Relaxed structures from a DFT study of an O vacancy near the interface of Al-doped HfO2/SiO2 on Si(001)

They can include metastable forms and reference structures, such as a clean host or a free molecule. Learned potentials proposed many of the starting structures, and made any amorphous part.

A reaction's end (Al4H6Hf30O129Si122), relaxed in r2SCAN:
291
Lattice="10.8885 0 0 0 10.8885 0 1.0586 -0.7859 38.2747" pbc="T T T"
O 2.969 2.765 0.132
Si 9.384 9.197 0.234
Si 1.952 1.52 0.409
Si 6.454 0.754 0.546
Si 9.954 4.226 0.451
Si 1.209 6.489 0.524
Si 7.255 6.905 0.531
Si 4.09 3.827 0.637
Si 4.81 9.917 0.631
Si 0.223 2.588 1.665
Si 0.086 8.131 1.714
Si 8.312 10.758 1.676
Si 5.636 2.57 1.834
Si 8.411 5.348 1.824
Si 2.869 5.411 1.822
Si 5.691 8.105 1.81
Si 2.997 10.826 1.79
Si 9.714 1.248 3.02
Si 1.548 9.446 3.047
Si 1.538 3.961 3.135
Si 7.02 3.972 3.122
Si 4.276 6.759 3.129
Si 4.266 1.282 3.248
Si 9.713 6.754 3.185
Si 7.059 9.414 3.195
Si 0.195 -0.083 4.425
Si 8.393 2.615 4.455
Si 2.895 2.651 4.546
Si 0.2 5.353 4.489
Si 5.644 5.359 4.462
Si 2.9 8.107 4.469
Si 5.663 10.786 4.529
Si 8.371 8.068 4.572
Si 7.027 1.281 5.848
Si 4.291 4.016 5.849
Si 9.721 3.992 5.848
Si 1.569 6.717 5.837
Si 9.756 9.454 5.847
Si 1.529 1.265 5.857
Si 6.983 6.701 5.882
Si 4.266 9.439 5.867
Si 2.906 -0.082 7.225
Si 8.384 -0.081 7.196
Si 5.65 2.643 7.198
Si 11.076 2.637 7.221
Si 8.36 5.343 7.229
Si 2.937 5.374 7.2
Si 0.205 8.074 7.199
Si 5.622 8.073 7.231
Si 4.29 1.289 8.575
Si 9.717 1.267 8.576
Si 1.581 4.009 8.554
Si 6.992 3.987 8.585
Si 4.268 6.713 8.595
Si 9.729 6.728 8.582
Si 1.542 9.428 8.573
Si 7.012 9.459 8.556
Si 5.668 -0.069 9.935
Si 11.06 -0.107 9.932
Si 8.346 2.608 9.927
Si 2.924 2.651 9.936
Si 5.636 5.353 9.943
Si 11.126 5.371 9.923
Si 2.901 8.081 9.93
Si 8.355 8.106 9.934
Si 9.749 3.969 11.211
Si 4.28 9.443 11.246
Si 1.552 1.25 11.255
Si 4.288 3.998 11.323
Si 1.57 6.74 11.335
Si 6.98 6.752 11.28
Si 9.689 9.463 11.343
Si 7.02 1.272 11.355
Si 8.419 5.369 12.513
Si 2.947 -0.081 12.599
Si 11.049 2.578 12.593
Si 5.656 2.647 12.699
Si 2.963 5.388 12.689
Si 5.577 8.1 12.656
Si 11.072 8.11 12.682
Si 8.339 -0.091 12.782
Si 1.544 3.963 13.873
Si 7.057 4.099 13.925
Si 4.284 1.253 14.025
Si 9.691 6.713 13.972
Si 1.592 9.469 13.995
Si 9.731 1.289 14.127
Si 4.297 6.727 14.141
Si 6.898 9.429 14.098
Si 2.733 2.498 15.241
Si 10.889 5.098 15.182
Si 6.237 5.872 15.231
Si 7.886 7.608 15.171
Si 0.592 0.219 15.339
Si 8.589 3.006 15.3
Si 3.035 8.276 15.425
Si 5.252 10.52 15.456
O 9.762 4.059 15.748
O 1.636 1.395 15.781
O 4.147 9.384 15.893
H 3.344 3.168 16.416
O 0.829 5.596 16.486
H 8.241 7.933 16.571
O 7.829 2.636 16.701
O 6.169 5.384 16.8
O 2.298 7.727 16.792
O 11.171 10.394 16.783
O 5.677 0.303 16.875
Si 1.193 6.774 17.51
O 9.787 1.424 17.869
O 10.717 7.567 17.864
Si 8.352 2.107 18.135
Si 10.541 0.038 18.162
O 4.042 5.1 18.218
Si 5.591 5.545 18.285
Si 6.011 0.135 18.454
O 7.305 1.061 18.725
O 9.515 9.784 18.659
O 5.694 7.05 18.84
O 6.407 9.494 18.755
O 1.738 6.099 18.878
O 8.238 7.575 18.955
Si 9.72 8.204 18.957
O 8.55 3.249 19.264
O 6.334 4.574 19.33
O 0.712 0.304 19.375
Si 2.963 5.184 19.409
Si 6.766 8.091 19.447
O 4.849 0.628 19.465
O 2.505 3.66 19.802
Si 7.551 4.064 20.235
O 10.373 8.053 20.425
O 3.61 5.862 20.73
O 8.446 5.302 20.821
Si 11.197 0.667 20.902
O 9.572 0.924 20.959
O 6.728 8.156 21.06
O 6.901 0.132 21.337
Si 2.295 3.039 21.279
Hf 4.946 0.731 21.441
O 1.004 2.054 21.359
O 6.909 3.193 21.464
Si 8.361 0.423 21.883
O 3.552 2.231 21.915
O 0.676 10.333 21.901
O 1.869 7.89 22.14
O 3.879 10.185 22.137
Hf 10.823 8.511 22.243
O 2 4.307 22.261
Si 9.036 5.687 22.265
O 10.607 5.525 22.542
Hf 2.962 6.339 22.512
Al 7.575 8.513 22.495
O 8.877 9.832 22.545
O 8.875 7.29 22.682
O 8.188 1.32 23.243
O 8.167 4.764 23.304
O 5.465 1.425 23.399
O 4.171 7.612 23.418
Hf 6.864 2.926 23.452
Al 0.799 4.529 23.584
Hf 2.85 9.37 23.556
O 6.947 8.956 24.083
O 0.743 8.755 24.216
O 5.124 3.756 24.347
O 1.856 5.831 24.255
Hf 3.806 2.069 24.446
O 2.598 0.373 24.534
O 10.395 3.844 24.64
O 10.282 0.577 24.713
O 2.044 3.24 24.698
Hf 8.512 -0.312 24.751
Hf 5.495 7.879 25.176
Hf 8.71 5.095 25.303
O 6.928 6.15 25.265
O 3.915 9.271 25.324
Hf 11.208 2.103 25.449
O 7.542 3.401 25.408
O 4.301 6.225 25.774
O 7.56 0.843 25.891
O 10.078 6.376 25.984
Hf 11.068 8.175 26.027
Hf 5.681 4.709 26.135
Hf 2.477 5.183 26.077
O 9.309 9.302 26.177
O 4.322 1.444 26.302
Hf 2.997 -0.192 26.654
O 1.557 1.427 26.845
O 3.881 3.988 26.917
O 1.586 6.796 26.925
O 6.114 8.471 26.943
O 1.45 9.389 27.029
Hf 8.062 2.245 27.22
O 10.068 2.235 27.165
O 0.969 4.259 27.196
O 8.677 4.617 27.39
O 6.259 3.235 27.594
O 6.146 5.865 27.855
Hf 10.476 5.64 28.017
O 10.464 7.841 28.132
O 3.781 9.133 28.146
Hf 9.053 9.436 28.225
Hf 4.395 2.435 28.294
O 7.999 0.379 28.354
O 3.11 0.784 28.546
Hf 0.926 2.499 28.538
Hf 1.962 8.022 28.62
Hf 5.583 7.688 28.66
O 3.641 6.698 28.895
O 10.485 -0.476 29.095
O 2.695 3.308 29.163
Hf 7.078 4.723 29.179
O 7.807 8.317 29.285
O 5.444 0.962 29.464
O 7.91 2.833 29.486
O 10.763 3.987 29.483
O 1.029 6.327 29.616
O 5.119 4.011 29.746
O 9.021 5.817 29.743
Hf 3.867 -0.549 29.864
Hf 7.401 1.051 30.109
Hf 3.448 5.079 30.058
O 1.915 9.457 30.115
O 6.511 6.356 30.393
O 5.08 8.703 30.409
O 0.949 1.608 30.49
Al 8.11 7.166 30.702
Hf 11.063 -0.291 30.962
Hf 10.822 5.321 31.029
O 8.934 0.106 31.102
O 1.954 4.539 31.452
O 3.862 -0.04 31.75
Al 1.441 2.802 31.726
O 3.91 6.14 31.691
O 6.587 0.286 31.865
O 9.413 6.591 32.031
O 7.463 8.276 31.989
Hf 5.386 7.626 32.2
O 10.159 9.065 32.15
O 10.757 3.57 32.321
H 1.848 9.825 32.3
O 11.781 6.857 32.517
H 1.488 -0.538 32.731
Si 5.157 -0.008 32.674
O 2.714 2.315 32.753
Hf 8.034 10.026 32.763
Si 10.383 7.626 32.883
O 7.207 3.462 33.137
O 6.147 6.038 33.159
O 5.572 9.425 33.234
Hf 2.583 5.891 33.284
O 3.462 7.925 33.351
O 5.114 1.354 33.528
O 9.021 1.393 33.48
O 4.595 3.913 33.542
Si 10.644 0.832 33.672
Si 6.112 4.555 33.739
Si 3.921 2.432 33.782
Si 10.899 3.642 34.013
Si 8.231 2.681 34.171
O 1.115 4.759 34.237
O 11.346 2.128 34.425
O 10.092 7.926 34.459
O 9.376 3.785 34.572
O 3.436 -0.473 34.669
O 7.556 -0.508 34.671
Si 3.171 8.817 34.699
O 10.585 -0.383 34.822
O 3.476 5.832 35.033
O 1.586 8.603 34.969
O 3.517 2.076 35.318
O 6.537 4.619 35.281
O 7.417 2.029 35.398
Si 10.965 9.022 35.37
Si 7.044 0.496 35.835
Si 3.855 0.574 35.874
O 4.02 8.203 35.926
O 5.443 0.394 36.174
Si 3.894 6.638 36.353
Si 6.343 4.944 36.826
O 5.288 6.153 36.998
O 10.793 8.923 36.971
O 2.886 0.182 37.127
O 7.835 0.223 37.223
H 10.361 2.891 37.507
O 5.816 3.612 37.546
O 7.741 5.395 37.463
O 2.773 6.522 37.492
H 5.586 8.815 37.492
O 1.24 4.556 38.242
O 9.368 7.221 38.224

A reaction's end (Al4H6Hf30O129Si122), relaxed in r2SCAN:
291
Lattice="10.8885 0 0 0 10.8885 0 1.0586 -0.7859 38.2747" pbc="T T T"
O 2.971 2.792 0.144
Si 9.387 9.199 0.304
Si 1.948 1.55 0.411
Si 9.955 4.257 0.456
Si 1.212 6.521 0.523
Si 7.243 6.923 0.545
Si 6.45 0.773 0.555
Si 4.806 9.938 0.637
Si 4.088 3.855 0.655
Si 0.218 2.613 1.67
Si 8.302 10.78 1.702
Si 5.632 2.588 1.845
Si 2.861 5.436 1.833
Si 8.404 5.364 1.832
Si 0.09 8.136 1.752
Si 5.68 8.126 1.821
Si 2.988 10.846 1.79
Si 9.71 1.272 3.031
Si 1.531 3.982 3.144
Si 7.017 3.988 3.133
Si 4.268 6.779 3.141
Si 1.549 9.467 3.063
Si 9.705 6.761 3.205
Si 7.046 9.432 3.212
Si 4.257 1.299 3.253
Si 0.19 -0.063 4.435
Si 5.65 -0.085 4.541
Si 8.388 2.633 4.468
Si 0.191 5.364 4.506
Si 5.639 5.376 4.47
Si 2.895 8.126 4.485
Si 2.888 2.669 4.552
Si 8.362 8.085 4.583
Si 1.562 6.733 5.847
Si 1.524 1.283 5.866
Si 7.019 1.296 5.857
Si 4.285 4.032 5.856
Si 9.714 4.005 5.864
Si 6.976 6.716 5.893
Si 4.259 9.456 5.883
Si 9.75 9.471 5.855
Si 2.897 -0.066 7.236
Si 8.376 -0.068 7.204
Si 11.07 2.649 7.233
Si 5.642 2.659 7.205
Si 2.931 5.388 7.208
Si 8.352 5.357 7.24
Si 5.615 8.087 7.242
Si 11.085 8.089 7.208
Si 4.283 1.303 8.583
Si 9.709 1.278 8.585
Si 1.575 4.021 8.562
Si 6.984 4 8.595
Si 4.261 6.725 8.604
Si 9.721 6.742 8.59
Si 1.533 9.442 8.582
Si 7.006 9.471 8.564
Si 5.661 -0.056 9.94
Si 11.05 -0.097 9.941
Si 8.338 2.619 9.935
Si 2.917 2.663 9.944
Si 11.118 5.383 9.928
Si 2.892 8.092 9.937
Si 8.347 8.117 9.944
Si 5.629 5.366 9.953
Si 9.743 3.98 11.216
Si 4.274 9.454 11.249
Si 1.545 1.259 11.259
Si 4.281 4.009 11.331
Si 1.561 6.75 11.341
Si 6.973 6.762 11.292
Si 7.012 1.281 11.361
Si 9.681 9.472 11.353
Si 8.415 5.377 12.522
Si 2.939 -0.075 12.601
Si 11.042 2.587 12.594
Si 5.648 2.654 12.704
Si 2.953 5.398 12.694
Si 5.567 8.112 12.663
Si 11.063 8.117 12.69
Si 8.328 -0.083 12.789
Si 1.537 3.97 13.877
Si 7.052 4.102 13.929
Si 4.272 1.26 14.025
Si 9.685 6.72 13.984
Si 1.589 9.472 13.997
Si 9.726 1.297 14.126
Si 4.284 6.739 14.145
Si 6.886 9.439 14.109
Si 2.723 2.503 15.245
Si 10.887 5.103 15.192
Si 6.221 5.875 15.225
Si 7.873 7.612 15.176
Si 0.584 0.223 15.333
Si 8.586 3.01 15.305
Si 3.023 8.281 15.441
Si 5.236 10.531 15.461
O 1.626 1.399 15.783
O 9.755 4.066 15.754
O 4.135 9.393 15.904
H 3.335 3.17 16.42
O 0.837 5.586 16.494
H 8.223 7.935 16.577
O 7.837 2.624 16.706
O 6.132 5.374 16.786
O 2.286 7.726 16.807
O 11.162 10.382 16.766
O 5.653 0.336 16.872
Si 1.187 6.763 17.526
O 9.804 1.417 17.88
O 10.699 7.54 17.869
Si 8.364 2.092 18.138
Si 10.538 0.014 18.153
O 4.018 5.061 18.226
Si 5.562 5.53 18.274
Si 6.001 0.144 18.446
O 9.49 9.769 18.624
O 7.318 1.037 18.716
O 6.365 9.488 18.712
O 5.657 7.038 18.822
O 1.734 6.086 18.895
O 8.201 7.575 18.943
Si 9.689 8.194 18.944
O 8.549 3.237 19.265
O 6.328 4.562 19.304
O 0.721 0.233 19.362
Si 2.947 5.149 19.425
Si 6.723 8.092 19.421
O 4.857 0.651 19.47
O 2.475 3.633 19.831
Si 7.54 4.062 20.216
O 10.336 8.05 20.413
O 3.618 5.805 20.744
O 8.426 5.318 20.782
Si 11.211 0.588 20.895
O 9.588 0.876 20.92
O 6.666 8.18 21.03
O 6.904 0.112 21.333
Si 2.265 3.01 21.311
Hf 4.95 0.743 21.447
O 1.026 1.967 21.358
O 6.9 3.204 21.451
Si 8.372 0.421 21.859
O 0.672 10.253 21.894
O 3.553 2.251 21.96
O 1.884 7.846 22.132
O 3.863 10.21 22.145
Si 8.977 5.759 22.222
Hf 10.812 8.416 22.245
O 1.907 4.275 22.281
O 10.579 5.737 22.475
Hf 3.008 6.328 22.526
Al 7.504 8.58 22.464
O 8.772 7.336 22.646
O 8.866 9.841 22.551
O 8.225 1.35 23.197
O 8.189 4.781 23.266
O 5.515 1.421 23.378
Hf 6.895 2.926 23.442
O 4.192 7.623 23.413
Al 0.693 4.701 23.513
Hf 2.835 9.359 23.55
O 6.895 8.98 24.064
O 1.893 5.826 24.241
O 0.753 8.744 24.2
Hf 3.845 2.037 24.446
O 5.158 3.735 24.375
O 10.443 3.814 24.526
O 2.588 0.365 24.554
Hf 8.585 -0.28 24.71
O 10.321 0.658 24.688
O 2.201 3.227 24.844
Hf 5.515 7.902 25.187
Hf 8.715 5.12 25.265
O 6.938 6.154 25.261
O 3.91 9.261 25.325
Hf 11.281 2.152 25.444
O 7.611 3.378 25.379
O 10.247 6.284 25.616
O 4.307 6.222 25.782
O 7.567 0.81 25.873
Hf 11.039 8.109 25.996
Hf 5.699 4.711 26.146
Hf 2.506 5.121 26.064
O 9.353 9.331 26.086
O 4.334 1.416 26.308
Hf 2.983 -0.209 26.652
O 1.517 1.337 26.898
O 6.221 8.458 26.949
O 3.924 4.008 26.994
O 1.504 6.693 27.011
O 1.007 4.164 27.149
O 1.468 9.279 27.057
Hf 8.099 2.205 27.177
O 10.093 2.264 27.151
O 8.727 4.696 27.348
O 6.31 3.22 27.565
O 10.007 7.557 27.805
O 6.164 5.846 27.871
Hf 10.52 5.591 27.977
O 3.874 9.074 28.124
Hf 8.89 9.241 28.15
Hf 4.461 2.394 28.293
O 8.133 0.335 28.352
O 3.164 0.767 28.53
Hf 0.975 2.523 28.532
Hf 2.078 7.999 28.619
Hf 5.619 7.672 28.67
O 3.653 6.616 28.946
O 2.747 3.276 29.237
Hf 7.125 4.701 29.179
O 7.647 8.237 29.319
O 10.36 9.705 29.294
O 5.531 0.928 29.392
O 7.991 2.819 29.42
O 10.845 4.05 29.486
O 0.83 6.543 29.62
O 5.216 3.908 29.787
O 8.963 5.751 29.837
Hf 3.901 -0.566 29.856
O 2.002 9.497 29.981
Hf 7.484 1.051 30.077
Hf 3.594 5.019 30.127
O 6.456 6.281 30.428
O 5.046 8.662 30.433
O 0.874 1.581 30.474
Al 8.042 7.109 30.761
Hf 11.081 -0.391 30.949
Hf 10.806 5.431 31.025
O 8.976 0.22 31.187
O 1.937 4.624 31.402
Al 1.43 2.867 31.639
O 3.868 0.048 31.703
O 3.916 6.149 31.746
O 6.585 0.37 31.831
O 7.394 8.275 31.985
O 9.39 6.66 32.079
Hf 5.354 7.663 32.234
H 1.366 9.89 32.244
O 9.953 9.177 32.335
O 10.789 3.572 32.361
O 11.74 6.968 32.524
Si 5.153 0.077 32.631
Hf 7.966 10.031 32.748
H 11.289 0.622 32.822
O 2.648 2.4 32.757
Si 10.339 7.713 32.948
O 7.205 3.495 33.153
O 6.153 6.083 33.197
O 5.589 9.518 33.211
Hf 2.543 5.999 33.286
O 3.47 7.988 33.358
O 5.085 1.42 33.509
O 4.585 3.955 33.53
O 9.092 1.469 33.613
Si 6.097 4.592 33.747
Si 3.884 2.488 33.765
Si 10.901 3.74 34.034
Si 10.596 0.967 34.075
Si 8.225 2.774 34.22
O 1.082 4.883 34.246
O 11.348 2.272 34.648
O 9.366 3.893 34.577
O 10.117 7.946 34.555
O 3.43 -0.413 34.668
O 7.578 -0.45 34.675
Si 3.173 8.884 34.7
O 10.623 -0.337 35.013
O 3.457 5.891 35.026
O 1.607 8.63 35.022
O 3.499 2.13 35.308
O 6.525 4.624 35.292
O 7.427 2.083 35.434
Si 10.999 9.015 35.462
Si 7.043 0.54 35.842
Si 3.851 0.632 35.868
O 4.036 8.255 35.918
O 5.441 0.452 36.166
Si 3.888 6.691 36.346
Si 6.332 4.977 36.834
O 5.28 6.189 36.984
O 2.882 0.233 37.121
O 10.845 8.921 37.057
O 7.83 0.249 37.23
H 10.36 2.922 37.514
O 7.732 5.432 37.466
O 2.776 6.569 37.498
H 5.587 8.839 37.495
O 5.81 3.651 37.568
O 1.239 4.588 38.242
O 9.366 7.239 38.257

A reaction's end (Al4H6Hf30O129Si122), relaxed in r2SCAN:
291
Lattice="10.8885 0 0 0 10.8885 0 1.0586 -0.7859 38.2747" pbc="T T T"
O 2.982 2.803 0.127
Si 9.391 9.229 0.26
Si 1.962 1.558 0.394
Si 9.948 4.245 0.45
Si 1.206 6.509 0.52
Si 7.256 6.934 0.495
Si 6.451 0.774 0.566
Si 4.807 9.94 0.634
Si 4.103 3.841 0.685
Si 0.223 2.61 1.66
Si 0.087 8.147 1.724
Si 8.307 10.78 1.696
Si 2.989 -0.037 1.782
Si 2.861 5.434 1.831
Si 8.395 5.371 1.808
Si 5.69 8.119 1.798
Si 5.631 2.573 1.874
Si 9.714 1.275 3.025
Si 1.544 9.471 3.049
Si 1.53 3.981 3.139
Si 7.018 3.998 3.129
Si 4.272 6.783 3.129
Si 9.699 6.769 3.182
Si 7.048 9.427 3.199
Si 4.251 1.287 3.266
Si 0.19 -0.061 4.43
Si 5.652 -0.094 4.54
Si 8.391 2.641 4.461
Si 0.187 5.372 4.491
Si 5.637 5.382 4.466
Si 2.896 8.132 4.472
Si 2.884 2.67 4.553
Si 8.363 8.085 4.575
Si 7.018 1.302 5.848
Si 1.559 6.74 5.835
Si 9.747 9.475 5.849
Si 1.519 1.287 5.865
Si 4.282 4.038 5.852
Si 9.714 4.014 5.858
Si 6.974 6.721 5.889
Si 4.256 9.456 5.881
Si 2.896 -0.06 7.234
Si 8.373 -0.06 7.198
Si 5.641 2.666 7.2
Si 11.067 2.658 7.23
Si 2.926 5.396 7.202
Si 8.349 5.364 7.237
Si 5.612 8.091 7.241
Si 11.084 8.097 7.202
Si 4.279 1.313 8.579
Si 9.704 1.288 8.582
Si 1.57 4.032 8.56
Si 6.981 4.008 8.593
Si 4.256 6.732 8.602
Si 9.717 6.753 8.586
Si 1.529 9.451 8.58
Si 7.002 9.481 8.561
Si 11.045 -0.086 9.941
Si 5.657 -0.045 9.937
Si 8.334 2.63 9.934
Si 2.913 2.673 9.942
Si 11.112 5.394 9.926
Si 2.888 8.102 9.935
Si 8.343 8.129 9.943
Si 5.626 5.376 9.953
Si 9.736 3.995 11.216
Si 4.268 9.469 11.245
Si 1.537 1.274 11.26
Si 4.276 4.021 11.33
Si 1.551 6.764 11.339
Si 6.968 6.776 11.294
Si 7.007 1.292 11.361
Si 9.674 9.485 11.355
Si 8.409 5.392 12.527
Si 2.93 -0.063 12.599
Si 11.036 2.606 12.599
Si 5.644 2.667 12.703
Si 2.945 5.414 12.689
Si 5.562 8.133 12.663
Si 11.055 8.131 12.694
Si 8.321 -0.069 12.794
Si 1.53 3.993 13.881
Si 7.043 4.117 13.932
Si 4.264 1.274 14.02
Si 9.678 6.735 13.993
Si 1.579 9.489 14.002
Si 9.716 1.317 14.129
Si 4.269 6.761 14.135
Si 6.878 9.456 14.12
Si 2.723 2.525 15.24
Si 10.884 5.123 15.208
Si 6.197 5.892 15.216
Si 7.858 7.622 15.183
Si 0.58 0.249 15.332
Si 8.577 3.031 15.313
Si 3.011 8.295 15.448
Si 5.219 10.552 15.468
O 1.623 1.424 15.777
O 9.75 4.083 15.758
O 4.125 9.406 15.909
H 3.339 3.189 16.414
O 0.824 5.598 16.521
H 8.203 7.933 16.588
O 7.827 2.659 16.718
O 6.065 5.394 16.774
O 2.279 7.736 16.816
O 11.162 10.417 16.769
O 5.612 0.375 16.878
Si 1.177 6.782 17.547
O 9.796 1.454 17.885
O 10.687 7.566 17.875
Si 8.35 2.116 18.148
Si 10.538 0.054 18.155
O 3.98 5.081 18.262
Si 5.525 5.547 18.272
Si 5.974 0.173 18.448
O 9.486 9.809 18.613
O 7.302 1.054 18.71
O 6.333 9.511 18.689
O 5.659 7.049 18.829
O 1.717 6.12 18.928
O 8.198 7.628 18.972
Si 9.69 8.24 18.951
O 8.525 3.248 19.294
O 6.3 4.554 19.27
O 0.725 0.269 19.361
Si 6.705 8.129 19.421
O 4.84 0.681 19.487
Si 2.92 5.174 19.47
O 2.432 3.673 19.911
Si 7.503 4.095 20.211
O 10.368 8.117 20.409
O 8.363 5.369 20.762
O 3.616 5.819 20.785
Si 11.197 0.599 20.897
O 9.57 0.873 20.878
O 6.62 8.252 21.023
O 6.873 0.188 21.329
O 0.997 1.978 21.393
Si 2.212 3.048 21.393
Hf 4.918 0.792 21.463
O 6.854 3.276 21.465
Si 8.346 0.484 21.831
O 0.633 10.252 21.886
O 3.514 2.287 22.035
Si 8.952 5.835 22.178
O 1.917 7.828 22.179
O 3.87 10.234 22.171
O 10.574 5.825 22.324
Hf 10.843 8.39 22.253
O 1.856 4.308 22.377
Al 7.46 8.627 22.466
Hf 3.05 6.319 22.585
O 8.756 7.414 22.561
O 8.803 9.923 22.596
O 8.279 1.468 23.138
O 8.212 4.864 23.27
O 5.542 1.472 23.391
Hf 6.902 2.998 23.45
Al 11.489 4.917 23.527
O 4.218 7.613 23.499
Hf 2.886 9.355 23.602
O 6.78 8.906 24.04
O 0.839 8.864 24.215
O 1.917 5.871 24.303
O 5.155 3.784 24.402
Hf 3.887 2.043 24.483
Hf 8.826 -0.089 24.632
O 2.671 0.366 24.588
O 10.463 3.955 24.582
O 10.485 0.871 24.662
O 2.287 3.261 24.953
O 10.19 6.552 24.986
Hf 8.729 5.265 25.271
O 6.913 6.206 25.322
Hf 5.547 7.925 25.251
O 7.594 3.479 25.381
O 3.957 9.271 25.402
Hf 11.344 2.366 25.559
O 7.689 0.901 25.783
O 4.309 6.245 25.897
Hf 11.014 8.102 25.938
O 9.392 9.388 25.963
Hf 2.529 5.1 26.108
Hf 5.723 4.707 26.189
O 4.368 1.407 26.361
Hf 2.967 -0.204 26.658
O 1.56 1.358 26.921
O 3.958 3.997 27.042
O 1.35 6.628 27.034
Hf 8.14 2.257 27.143
O 6.465 8.492 27.071
O 1.522 9.214 27.074
O 0.985 4.12 27.153
O 10.125 2.23 27.256
O 8.842 4.666 27.268
O 9.738 7.394 27.539
O 6.328 3.204 27.605
O 6.217 5.808 27.939
Hf 8.568 9.096 27.89
Hf 10.519 5.55 28.11
O 3.929 8.977 28.182
O 8.029 0.249 28.261
Hf 4.459 2.366 28.315
O 3.141 0.711 28.573
Hf 1.026 2.461 28.614
Hf 2.098 7.909 28.606
Hf 5.662 7.617 28.75
O 3.626 6.518 28.998
O 10.176 9.598 29.043
O 2.776 3.248 29.253
Hf 7.102 4.624 29.269
O 5.491 0.837 29.413
O 8.023 2.746 29.406
O 7.652 8.155 29.387
O 10.922 4.016 29.547
O 11.607 6.603 29.624
O 8.949 5.66 29.836
O 5.249 3.817 29.867
Hf 3.921 10.258 29.857
Hf 7.464 0.967 29.998
O 1.94 9.383 30.024
Hf 3.62 4.958 30.244
O 11.661 1.31 30.377
O 6.473 6.231 30.505
O 5.096 8.621 30.48
Hf 10.891 10.252 30.662
Al 8.102 7.022 30.792
O 8.964 0.089 31.065
Hf 10.95 5.311 31.119
O 1.995 4.861 31.481
O 3.877 -0.079 31.728
O 6.62 0.334 31.812
O 4.046 6.153 31.795
Al 1.079 2.024 32.013
O 7.501 8.214 32.036
O 9.473 6.561 32.104
O 10.075 9.114 32.242
O 10.856 3.455 32.343
Hf 5.447 7.611 32.288
H 1.83 9.545 32.311
O 0.941 7.07 32.536
Si 5.191 0.029 32.619
O 2.664 2.358 32.643
H 1.523 10.128 32.671
Hf 7.987 10.012 32.764
Si 10.377 7.662 32.943
O 7.195 3.436 33.125
O 5.692 9.5 33.222
Hf 2.567 6.014 33.258
O 6.228 6.04 33.265
O 3.534 7.993 33.375
O 5.09 1.392 33.453
O 9.104 1.404 33.514
O 4.584 3.919 33.459
Si 3.878 2.454 33.686
Si 6.102 4.527 33.746
Si 10.716 0.958 33.848
Si 10.905 3.727 34.024
Si 8.254 2.703 34.15
O 1.011 4.942 34.179
O 9.35 3.867 34.496
O 10.118 7.968 34.525
O 3.473 -0.455 34.669
O 7.627 -0.492 34.692
O 11.329 2.271 34.658
Si 3.216 8.842 34.738
O 10.716 -0.35 34.831
O 3.467 5.838 35.019
O 1.64 8.596 35.033
O 3.493 2.102 35.234
O 6.463 4.508 35.305
O 7.485 2.04 35.397
Si 11.025 9.04 35.415
Si 7.08 0.521 35.839
Si 3.876 0.631 35.843
O 4.072 8.198 35.943
O 5.467 0.463 36.131
Si 3.895 6.627 36.345
Si 6.353 4.931 36.834
O 5.274 6.116 37.003
O 10.822 8.987 37.01
O 2.91 0.242 37.1
O 7.837 0.248 37.243
O 7.759 5.458 37.398
H 10.356 2.909 37.507
O 2.769 6.537 37.484
H 5.595 8.849 37.49
O 5.91 3.619 37.637
O 1.232 4.577 38.24
O 9.379 7.257 38.217
